First-principles data

tetragonal CoZrSi in P4/nmm, no. 129
functional: MACE-MPA-0 (machine-learned potential)
G_VRH: 99.46 GPa
Young's modulus (Voigt–Reuss–Hill average): 250.2 GPa
C11: 294.0 GPa
C12: 112.7 GPa
C13: 122.9 GPa
C33: 249.2 GPa

hexagonal Rh3W in P63/mmc, no. 194, Na_W center, 1 in 6
functional: PET-OMat-S (machine-learned potential)
substitution energy E_sub: 2.12 eV

monoclinic HfY2MgO6 in P21/c, no. 14, V_Mg^{0} center, 40-atom cell, from the pure elements
functional: SevenNet-l3i5 (machine-learned potential)
formation energy E_f: 8.42 eV

cubic GaFeMn2 in Fm-3m, no. 225
functional: PBEsol
mean atomic volume: 12.0 Å3/atom

rhombohedral TiTl2LiCl6 in R-3, no. 148, Pb_Tl center, 1 in 8
functional: r2SCAN
cell length a: 7.043 Å
c lattice constant: 17.12 Å
average nearest-neighbor distance at the 12-coordinate dopant site: 3.451 Å
relative variation of the volume per atom: 0.638 %

Ta3W2Mo in Pm, neutral Ta vacancy (next to 4 Mo, 4 Ta and 6 W), 36-atom cell, from the pure elements
functional: PBEsol
formation energy E_f: 3.87 eV

tetragonal Ti3Hf2CN4(1 1 0) in I4mm, no. 107, 4.4 Å film
functional: r2SCAN
surface energy per unit area: 1.63 J/m2

triclinic ZnAs2F12 in P-1, no. 2, 2D sheet, 1 layer
functional: LDA
CBM depth below vacuum: 6.38 eV

tetragonal Zn2RhY3 in P4/mmm, no. 123, V_Y^{0} center (14-fold site), 24-atom cell, from the pure elements
functional: MACE-MPA-0 (machine-learned potential)
formation energy E_f: 2.13 eV

cubic GaAuZr6 in Pm-3, no. 200, Si_Ga center, 1 in 4
functional: r2SCAN
substitution energy E_sub: -0.25 eV

tetragonal Au18Mn2TaHf3 in I4mm, no. 107
functional: r2SCAN
mean atomic volume: 17.9 Å3/atom

CaRu2Ga3 in Cmcm
functional: PET-OMAD-S (machine-learned potential)
remark: without LO-TO splitting
top zone-centre optical mode: 314 cm^-1